Compound & Case & Method & Remark & Result \\
\hline
Pd interstitial in a-HfO$_2$ & charge +2, mean over cells' lowest sites & r2SCAN & this method missed its lab check; a learned potential made the glass & distance from Pd to its nearest neighbor 1.98 Å \\
gas-phase oxidative addition of SiH$_2$Cl$_2$ to Ir(Me-amd)(CO), giving Ir(Me-amd)(SiH$_2$Cl)Cl(CO) & Me-amd: N,N'-dimethylacetamidinate & PW6B95-D3(BJ)//ωB97X-D3(BJ) & the same calculation in ωB97M-V missed its lab check on transition metals' reaction enthalpies & enthalpy of reaction at 298 K -202.3 kJ mol⁻¹ \\
copper (111) (clean starting surface, added chlorine coverage 9.1 nm⁻²) & recoil ejection of Cl from the surface, kick along the outward normal to the Cl atom, which has 3 Cl-Cu bonds to the surface and is outermost, 0.66 nm² cell at 0 K & r2SCAN molecular dynamics & this method missed its lab check on differences between elements' cohesive energies; may be off, as the trajectory didn't conserve energy well; from the kinematics of one elastic head-on hit from behind, so not a sputtering threshold & lowest helium-ion bombardment energy capable of producing the threshold recoil 7.90 eV; lowest neon-ion bombardment energy capable of producing the threshold recoil 3.12 eV; lowest argon-ion bombardment energy capable of producing the threshold recoil 2.89 eV; lowest krypton-ion bombardment energy capable of producing the threshold recoil 3.45 eV; lowest xenon-ion bombardment energy capable of producing the threshold recoil 4.30 eV; electron energy E$_e$ required to produce the threshold recoil in a head-on elastic collision 44.6 keV \\
8-formula-unit perovskite BaTiO$_3$ cell containing 1 Al and 1 Nb in place of Ti atoms & lowest arrangement found, stress-free, space group Cm, pseudocubic axes a ≤ b ≤ c & LDA & not checked against measurements & a 3.942 Å; b lattice parameter 3.948 Å; cell parameter along the c axis 3.948 Å; volume per f.u. 61.44 Å^3; average bond angle at the anions bridging octahedra 176.5 degrees \\
CoH(PF3)4 adsorbed on Co/Si-terminated CoSi2(110) & - & rev-vdW-DF2 & - & maximum Co-P bond length within the adsorbate 2.08 Å; maximum F-P bond length within the adsorbate 1.58 Å; Co-H bond length of the adsorbed species 1.50 Å \\
H$_2$O(ads) → OH(ads) + H(ads) on MeCp-covered Rh(111) (1.9 MeCp/nm²) & 1.57 nm² cell & harmonic transition-state theory on optB88-vdW//rev-vdW-DF2 & the same calculation in rev-vdW-DF2 missed its lab check on clean surfaces' barriers & log₁₀ of the forward rate constant k$_f$ (s⁻¹) at 200 °C 4.8; log₁₀ of the forward rate constant k$_f$ (s⁻¹) at 300 °C 6.0; log₁₀ of the forward rate constant k$_f$ (s⁻¹) at 400 °C 6.8; log10 of the reverse reaction rate per site in s⁻¹ at unit coverages and 300 °C 6.7; log10 of the reactive sticking probability at 300 °C, assuming no blocking by the layer -4.3 \\
α-cristobalite SiO2(101) with 4.9 NH2 per nm² & etch step (*O)3SiF + HF(g) + NH3(g) → (*O)2SiF2 + *OH + NH3(g) (HF breaking the Si-O back bond, with NH3 as the proton's relay), 1.63 nm² cell & r2SCAN+rVV10 & the surface is metastable, as it has a lower form & outward dipole difference per cell, μ$_{final}$ − μ$_{initial}$, between the surfaces after and before the step, with any gaseous product desorbed -0.20 e Å \\
Li substituted at the Ta position in non-crystalline Cu$_{50}$Ta$_{50}$ & mean over sites & RPBE on r2SCAN geometries & the same calculation in r2SCAN missed its lab check; a learned potential made the glass; some hops end in hardly any well; only 1 site gave a value; sites were chosen for an easy hop of the host's atom & ΔQ relative to Ta self-diffusion (ΔE$_m$ − E$_b$, vacancy mechanism, E$_b$ > 0 for attraction) -0.92 eV \\
single-layer NbOF$_2$ with the NbOI$_2$-type structure & uniform polarization reversal at fixed lattice, s is the path length over all atoms & r2SCAN+rVV10 & not checked against measurements & energy relative to the initial state at s = 0.77 Å 0.1 meV per 8-atom cell; energy relative to the initial state at s = 0.86 Å 0.1 meV per 8-atom cell; energy relative to the initial state at s = 0.94 Å 0.0 meV per 8-atom cell \\
reaction Al(CH$_3$)$_2$Cl* → Al(CH$_3$)Cl* + CH$_3$* on Al/Rh-terminated RhAl(110) precovered with 3.0 PF$_3$ per nm² & 1.01 nm² cell & harmonic transition-state theory on r2SCAN+rVV10//rev-vdW-DF2 & the same calculation in rev-vdW-DF2 missed its lab check on clean surfaces' barriers; may be too fast, as any rise to the separated fragments isn't counted & log₁₀ of the forward rate constant k$_f$ (s⁻¹) at 200 °C 12.7; log₁₀ of the forward rate constant k$_f$ (s⁻¹) at 300 °C 12.7; log₁₀ of the forward rate constant k$_f$ (s⁻¹) at 400 °C 12.7; log10 of the reactive sticking probability at 300 °C, assuming no blocking by the layer 0.0 \\
pristine Pt(111) & ordered monolayer of the carboxylic acid C8H8O2 (R-COOH → RCOO* + ½ H2, R = benzyl) & optB88-vdW on rev-vdW-DF2 geometries & this kind of calculation missed its lab check & surface density that minimises the energy per adsorbed molecule (3.75, 4.28 and 5 compared) 3.75 molecules/nm² \\
zinc blende gallium arsenide & H$_{i}$–S$_{As}$ center, charge +1, spin 1/2, about C3v symmetry, nucleus: Ga with 4 As at 2.44 to 2.45 Å, 6.78 Å from the atom with the most spin, mean of 3 alike & PBEsol on HSE06 geometries & this charge is never the stable one; the isotropic part lacks core polarization & isotropic hyperfine parameter a(⁶⁹Ga) 46.7 MHz; dipolar hyperfine coupling T(⁶⁹Ga) (A∥ = A$_{iso}$ + 2T) 3.89 MHz \\